DFT results

Q: What does SCAN give for AlPtCoTi (P4mm)?
A: The density of states within about 0.2 eV of the Fermi level is 0.683 states/eV per atom and the mean Fermi velocity is 3.652 10⁵ m/s.

Task: estimate the PW91 result for MoN (molybdenum mononitride) (P6₃/mmc).
Answer: density of states within about 0.2 eV of the Fermi level 0.381 states/eV per atom

Task: estimate the LDA result for MoW (Cmme) (+2% biaxial strain in the (010) plane, other dimensions held).
Answer: density of states within about 0.2 eV of the Fermi level 0.554 states/eV per atom and mean Fermi velocity 7.060 10⁵ m/s

Q: What does PBEsol give for Co₂Cu (C2/m)?
A: The density of states within about 0.2 eV of the Fermi level is 0.900 states/eV per atom, the spin polarisation near the Fermi level is -64.07 % and the largest spin moment on one atom is 1.558 μB.

Task: estimate the PBEsol+SOC result for rock-salt indium arsenide (+0.8% biaxial strain in the (111) plane).
Answer: density of states within about 0.2 eV of the Fermi level 0.572 states/eV per atom and mean Fermi velocity 8.151 10⁵ m/s

Q: What does r2SCAN give for NiPtIr₂Si₄ (Pm) (-1% biaxial strain in the (100) plane)?
A: The density of states within about 0.2 eV of the Fermi level is 0.228 states/eV per atom, the energy relative to the unstrained cell is 3.472 meV/atom and the mean in-plane stress, positive in tension is -3.928 GPa.

Task: estimate the RPBE result for a sheet of ZrSnSe4.
Answer: density of states within about 0.2 eV of the Fermi level 0.188 states/eV per atom

Task: estimate the LAK result for trigonal platinum dibismuthide (P31m).
Answer: density of states within about 0.2 eV of the Fermi level 0.443 states/eV per atom

Q: What does revPBE give for Hf2ZrTiN4 (P2/m) (+2% biaxial strain in the (100) plane)?
A: The density of states within about 0.2 eV of the Fermi level is 0.360 states/eV per atom.

Q: What does PBEsol give for MoWGeSi₃ (Amm2)?
A: The density of states within about 0.2 eV of the Fermi level is 0.101 states/eV per atom.

Task: estimate the LDA result for Ruddlesden-Popper MoSr₂O₄.
Answer: density of states within about 0.2 eV of the Fermi level 0.355 states/eV per atom

Q: What does LDA give for NiCu (P-3m1)?
A: The density of states within about 0.2 eV of the Fermi level is 1.145 states/eV per atom, the mean Fermi velocity is 2.567 10⁵ m/s, the spin polarisation near the Fermi level is -56.34 % and the largest spin moment on one atom is 0.382 μB.

Task: estimate the LDA result for AlNiCo (Cm).
Answer: density of states within about 0.2 eV of the Fermi level 1.031 states/eV per atom, spin polarisation near the Fermi level -12.70 % and largest spin moment on one atom 0.340 μB

Q: What does rSCAN give for Ga₄AsSb₃ (P3m1)?
A: The density of states within about 0.2 eV of the Fermi level is 0.027 states/eV per atom.

Q: What does TPSS give for TaWCN (Pmm2) (+2% biaxial strain in the (001) plane, other dimensions held)?
A: The density of states within about 0.2 eV of the Fermi level is 0.072 states/eV per atom.

Task: estimate the r2SCAN+rVV10 result for MoNbSe₄ (P6̄m2).
Answer: density of states within about 0.2 eV of the Fermi level 0.442 states/eV per atom

Q: What does PBE+D3(BJ) give for SnCuO₂ (P4mm) (+4.5% uniaxial strain along [001], other dimensions held)?
A: The density of states within about 0.2 eV of the Fermi level is 0.448 states/eV per atom, the mean Fermi velocity is 3.155 10⁵ m/s and the uniaxial stress, positive in tension is 0.626 GPa.

Q: What does PBEsol give for CuO (P42/mmc) (+2% uniaxial strain along [100], other dimensions held)?
A: The density of states within about 0.2 eV of the Fermi level is 0.542 states/eV per atom, the mean Fermi velocity is 3.039 10⁵ m/s, the energy relative to the unstrained cell is 2.583 meV/atom and the uniaxial stress, positive in tension is 4.099 GPa.

Task: estimate the revTPSS result for Li4Ag2ZnSn (R3m).
Answer: density of states within about 0.2 eV of the Fermi level 0.270 states/eV per atom

Q: What does SCAN give for RuTiCN (P63mc) (at 4 GPa)?
A: The density of states within about 0.2 eV of the Fermi level is 0.415 states/eV per atom.

Task: estimate the PBE result for PdPtTe₂Se₂ (Pm) (at 1.5 GPa).
Answer: density of states within about 0.2 eV of the Fermi level 0.421 states/eV per atom

Q: What does r2SCAN give for γ′-tetranickel nitride (+0.5% biaxial strain in the (110) plane)?
A: The density of states within about 0.2 eV of the Fermi level is 1.376 states/eV per atom, the spin polarisation near the Fermi level is -71.03 % and the largest spin moment on one atom is 0.817 μB.

Task: estimate the r2SCAN+rVV10 result for HfNb2N3 (Immm) (on the lattice of HfZr2N3).
Answer: density of states within about 0.2 eV of the Fermi level 0.311 states/eV per atom

Task: estimate the PBE result for Al₃Ag₂Ni (P4/mmm) (-1.5% biaxial strain in the (001) plane).
Answer: density of states within about 0.2 eV of the Fermi level 0.318 states/eV per atom, energy relative to the unstrained cell 1.112 meV/atom and mean in-plane stress, positive in tension -0.850 GPa

Task: estimate the PBE+D3(BJ) result for PtIrO₄ (P3̄m1) (-0.8% biaxial strain in the (0001) plane).
Answer: density of states within about 0.2 eV of the Fermi level 0.440 states/eV per atom, energy relative to the unstrained cell 2.070 meV/atom and mean in-plane stress, positive in tension -3.523 GPa

Task: estimate the rev-vdW-DF2 result for GeSi₇ (R3) (-1.5% biaxial strain in the (0001) plane, other dimensions held) (remark: doubtful).
Answer: density of states within about 0.2 eV of the Fermi level 0.115 states/eV per atom

Q: What does PBEsol give for Nb₂CO (P6̄m2) (at 15 GPa)?
A: The density of states within about 0.2 eV of the Fermi level is 0.128 states/eV per atom.

Q: What does PBE give for Al₂Nb₃TiC₂ (P3m1) (+1.2% biaxial strain in the (0001) plane)?
A: The density of states within about 0.2 eV of the Fermi level is 0.410 states/eV per atom.

Q: What does PBEsol give for CuPt (P4mm) (-4.5% uniaxial strain along [100])?
A: The density of states within about 0.2 eV of the Fermi level is 0.726 states/eV per atom.

Q: What does r2SCAN give for YAl₂ (yttrium dialuminide) (Fd3̄m) (-0.5% biaxial strain in the (001) plane)?
A: The density of states within about 0.2 eV of the Fermi level is 0.529 states/eV per atom.

Q: What does PBE give for Zr2NSe (P4/mmm) (on the lattice of Zr2NS)?
A: The density of states within about 0.2 eV of the Fermi level is 0.540 states/eV per atom and the mean Fermi velocity is 7.670 10⁵ m/s.

Task: estimate the LDA result for WNbS₃Se (P3m1).
Answer: density of states within about 0.2 eV of the Fermi level 0.462 states/eV per atom